Calculations on the (10-10) Au2YMg surface [P6_3/mmc] (12.0 Å film) with r2SCAN+SOC yield a work function of 3.68 eV. Calculations on the (1 1 0) AlCoVTi surface [F-43m] (6.3 Å film) with DFT-PBEsol yield an E_surf of 2.37 J/m2. Calculations on the (11-20) CuNiIrBa surface [R3m] (8.4 Å film) with DFT (LDA) yield a density of states N(E) averaged over approximately E_F ± 0.2 eV of 1.104 states/eV per atom. Calculations on the (0 0 1) Mn4Cr3 surface [I4/mmm] (9.7 Å film) with hybrid DFT (HSE06) yield a work function of 4.24 eV. With r2SCAN+SOC, we obtain for SrPt3Si2 [P6/mmm] a density of states N(E) averaged over approximately E_F ± 0.4 eV of 0.436 states/eV per atom. Calculations on the (100) surface of Cs5H4Br [C2/m] (13.2 Å film) with r2SCAN+D3(BJ) yield an ionization potential (IP) of 3.17 eV. With hybrid DFT (HSE06), we obtain for the (10-10) LiCl surface [P6_3/mmc] (12.3 Å film) an ionization potential (IP) of 8.49 eV. With HSE06+D3, we obtain for a sheet of InRhF6 [C2/m] (1 layer) a nearest-neighbor distance averaged over all atoms of 1.988 angstrom, a thickness between the outermost atoms of 2.553 angstrom, an a-axis lattice constant of 6.361 angstrom and a length of lattice vector b of 8.083 angstrom.